Computed values

Task: estimate the HSE result for CuBe₃₀BSe₃₂ (Pmm2, #25).
Answer: E_form -0.89 eV atom⁻¹

Q: What does r²SCAN give for Mg4Zr13O30 (P-1)?
A: The E_form is -3.57 eV atom⁻¹.

Q: What does GGA-PBEsol give for Sc5MgRe4 (P4/mmm)?
A: The E_form is 0.10 eV atom⁻¹.

Task: estimate the HSE result for Ag2TaNbS4 (P-6m2).
Answer: E_form -0.93 eV atom⁻¹